Computed values

HSE06+D3 run on GaS₂ (space group P1̄), isolated sheet, number of layers: 3 finished: CBM depth below vacuum = 3.5 eV
rev-vdW-DF2 run on HfZrS4 (space group C2/m), sheet, 1 layer finished: CBM depth below vacuum = 5.4 eV